First-principles data

Crystal; Space group; System; measured; Method; Remark; Calculated energy band gap [eV]
Rb2AgNbS4; Fddd; (010) surface plane, 10.1 Å film; -; HISS+SOC; -; 2.70
Cd3MgZn2Se5Te; Cm; -; -; HSE06; -; 1.86
ordered Hg0.75Zn0.25Te; I-42m; (100) surface plane, 12.8 Å film; -; HSE06; -; 1.64
Ta5Rh4Pd; P4/mmm; (101) surface plane, 8.4 Å film; -; HSE06; -; 0.00
Ti4InGeC2; P-6m2; (11-20) surface plane, 7.7 Å film; -; PBEsol; -; 0.00
ordered Mg0.5Zn0.5Ag; Fm-3m; (110) surface plane, 11.3 Å film; -; BLYP; -; 0.00
Nb5Mo4Cu; P4/mmm; (110) surface, 9.1 Å film; -; HSE06; -; 0.00
YbCeSe3; Cmcm; -; -; BEEF-vdW; 4f levels left out; 0.00
Ti2NbSb; P4/mmm; -; -; rev-vdW-DF2; -; 0.00
CaO2; C2/c; (010) surface plane, 8.9 Å film; -; HSE06; -; 3.17
ordered K0.5Na0.5TlO; Cm; (010) surface plane, 5.3 Å film; -; WC; -; 0.94
La6AlSb2; -; (10-10) film, about 7 Å thick (on the ordered crystal's own axes), with Lu for the outermost La; -; HSE06; -; 0.00
Hg2NI; P63/mmc; -; -; HSE06; -; 1.55
ordered In0.75Al0.25N; R-3m; -; -; r2SCAN; -; 1.28
MgGe2SnSe4; Cmmm; -; -; GW (G0W0@r2SCAN); -; 0.26
MgYPd4Sn2; C2/m; -; -; r2SCAN; -; 0.00
TaTi3Ru4; Im-3m; -; -; r2SCAN; -; 0.00
InBiO4; Cmmm; -; -; HSE06; -; 0.67
CaMgGa2Al; I-4m2; (100) surface plane, 10.6 Å film; -; MS0; -; 0.00
Pb3SSeTe; C2/m; (110) surface plane, 12.4 Å film; -; HISS; -; 1.60
Hf2WGa3; R-3m; -; -; N12; -; 0.00
Ta6Mo; -; (10-11)-oriented film, about 8 Å thick ({653} on the underlying cubic axes), with Hf for the outermost Ta; -; HSE12s; -; 0.00
Ca2CdAsBi; Cmc21; -; -; HSE06; -; 0.86
MnP-type IrSi; Pnma; (110) surface plane, 7.0 Å film; -; HSE06; -; 0.00
Tl2HgBr4; C2/m; (100) surface plane, 11.8 Å film; -; PBEsol; -; 1.95
CaTl2Br4; C2/m; (100) surface, 6.1 Å film; -; HISS; -; 4.59
high-pressure UO3; -; (100) surface plane, 13.0 Å film; bulk UO3 (phase not stated): band gap = 2.3 eV; HISS; -; 4.65
Sr2InNbO6; P21/c; (010) surface, 8.6 Å film; -; HISS; -; 4.67
AuAg2S2; I4/mmm; (101) surface plane, 7.2 Å film; -; HSE06; -; 0.00
Ta2NbMo5; I4/mmm; (100) surface plane, 9.0 Å film; -; HSE06; -; 0.00
beta-Ga2Se3; Cc; -; band gap = 1.98 eV (β, 300 K, electrical); HSE06; -; 2.14
trigonal Li2ZrF6; -; (10-11) surface plane, 12.6 Å film; -; HSE06; -; 8.69